First-principles data

Formula	Space group	System	Method	Result
VSe$_2$	-	atomically thin sheet	LDA	minimum optical phonon frequency ω$_{min}$ at the Γ point (imaginary modes negative) 145.6 1/cm
SnO	-	atomically thin sheet	LDA	minimum optical phonon frequency ω$_{min}$ at the Γ point (imaginary modes negative) 95.29 1/cm
cubic BaSnO$_3$	Pm-3m	+2.4% biaxial strain in (110), no Poisson relaxation	rigid-ion Morse (force field)	minimum optical phonon frequency ω$_{min}$ at the Γ point (imaginary modes negative) 123.8 1/cm
Cu11Ni	P-6m2	-	PET-OMat-S (machine-learned potential)	minimum optical phonon frequency ω$_{min}$ at the Γ point (imaginary modes negative) 27.86 1/cm
ordered LiTa$_{0.5}$Nb$_{0.5}$O$_3$	R3	-	MACE-MPA-0 (machine-learned potential)	minimum optical phonon frequency ω$_{min}$ at the Γ point (imaginary modes negative) 134.2 1/cm
hexagonal Na3Sb	P63/mmc	+1.5% biaxial strain in the (0001) plane, other dimensions held	r2SCAN	minimum optical phonon frequency ω$_{min}$ at the Γ point (imaginary modes negative) 46.36 1/cm
Ca$_3$SiSe	Imma	-3% biaxial strain in (001), no Poisson relaxation	r2SCAN	minimum optical phonon frequency ω$_{min}$ at the Γ point (imaginary modes negative) -69.81 1/cm
CdHgZnTe$_3$	Imm2	-	PBEsol	minimum optical phonon frequency ω$_{min}$ at the Γ point (imaginary modes negative) 26.26 1/cm
KNbO$_3$	Pm-3m	-	SevenNet-0+D3(BJ) (machine-learned potential)	minimum optical phonon frequency ω$_{min}$ at the Γ point (imaginary modes negative) -185.7 1/cm
Sc2Zr2O7	Fd-3m	-	r2SCAN+D3(BJ)	minimum optical phonon frequency ω$_{min}$ at the Γ point (imaginary modes negative) -131.0 1/cm
W$_2$MoS$_6$	P3m1	-	rVV10	minimum optical phonon frequency ω$_{min}$ at the Γ point (imaginary modes negative) 20.84 1/cm
chalcopyrite AgInSe$_2$	I-42d	under biaxial strain of +1% in the (001) plane	LDA	minimum optical phonon frequency ω$_{min}$ at the Γ point (imaginary modes negative) 27.97 1/cm
antifluorite Na$_2$S	-	+1.6% biaxial strain in (001), no Poisson relaxation	PET-OMat-S (machine-learned potential)	minimum optical phonon frequency ω$_{min}$ at the Γ point (imaginary modes negative) 168.1 1/cm
Ag$_5$AuSn$_2$	Amm2	-	SevenNet-0 (machine-learned potential)	minimum optical phonon frequency ω$_{min}$ at the Γ point (imaginary modes negative) 29.06 1/cm
LuSbO$_4$	P2$_1$2$_1$2	-	PBE	minimum optical phonon frequency ω$_{min}$ at the Γ point (imaginary modes negative) 95.87 1/cm
ordered Ba$_{0.5}$Sr$_{0.5}$ZrO$_3$	P4/mmm	-	PBEsol	minimum optical phonon frequency ω$_{min}$ at the Γ point (imaginary modes negative) -116.0 1/cm; mean electronic dielectric constant ε$_∞$ 4.789; n$_∞$ (orientational average) 2.188; n$_e$ − n$_o$ 0.001